crystal & case & theory & remark & reaction energy for uptake of the ligand [eV] \\
\hline
fluorinated wurtzite ZnO (10-10) surface with an F coverage of 11.9 nm⁻² & reaction Zn* + TMEDA(g) → Zn(TMEDA)* (TMEDA = tetramethylethylenediamine) at a top Zn atom (originally bonded to 4 F and 1 O), in-plane supercell area: 1.34 nm2 & RPBE//r2SCAN+rVV10 & not checked against measurements; a state may be metastable; the surface is metastable, as it has a lower form & 0.12 \\
LiF(100) & reaction Li* + F* + Hacac(g) → Li(acac)* + HF(g) at a top Li atom (originally bonded to 5 F), in-plane supercell area: 1.18 nm2 & rev-vdW-DF2//r2SCAN+rVV10 & not checked against measurements & 1.05 \\
bare a-Al$_2$O$_3$ slab & reaction Al* + Hacnac(g) → Al(acnac)* + H* (on O) (acnac = 4-iminopent-2-en-2-olate) at a top Al atom (originally bonded to 3 O), in-plane supercell area: 1.11 nm2 & ωB97M-V//r2SCAN+rVV10 & not checked against measurements; one patch of a glass that a learned potential made & -2.66 \\
non-crystalline HfO$_2$ with 6.7 F atoms per square nanometre & reaction Hf(OCH3)* + F* + Si(CH3)3(OCH3)(g) → Hf(OCH3)2* + SiF(CH3)3(g) at a top Hf atom (originally bonded to 5 F and 1 O), in-plane supercell area: 1.19 nm2 & ωB97M-V//r2SCAN+rVV10 & not checked against measurements; one patch of a glass that a learned potential made; the surface is metastable, as it has a lower form & -0.51 \\
(100) crystal plane of beta-phase ZrF$_4$, as a surface & reaction Zr* + pyridine(g) → Zr(py)* (py = pyridine) at a top Zr atom (originally bonded to 6 F), in-plane supercell area: 1.54 nm2 & HSE06-D3(BJ)//r2SCAN+rVV10 & not checked against measurements & -1.70 \\
α-AlF$_3$(01-12) + 1 AlF$_3$ & reaction AlH* + F* + SiH4(g) → AlH2* + SiH3F(g) at the added Al atom (originally bonded to 5 F), in-plane supercell area: 1.92 nm2 & HSE06-D3(BJ)//r2SCAN+rVV10 & not checked against measurements; a state may be metastable & 1.07 \\
(0001) surface of ruthenium with one adatom & reaction Ru* + HCOOH(g) → Ru(HCOO)* + 0.5 H2(g) at the added Ru atom (originally bonded to 3 Ru), in-plane supercell area: 1.57 nm2 & r2SCAN+rVV10 & not checked against measurements; its electronic state is in doubt & -1.56 \\
fluorinated m-HfO$_2$(-111) with 18.3 F/nm² & reaction Hf(HCOO)3* + F* + HCOOH(g) → Hf(HCOO)4* + HF(g) at a top Hf atom (originally bonded to already come out onto the surface, 6.3 Å from its site, and has 6 F), restructured surface, 1.31 nm² supercell & rev-vdW-DF2//r2SCAN+rVV10 & not checked against measurements; the surface has many rebuilt forms, and lower ones may exist; the surface is metastable, as it has a lower form & -0.21 \\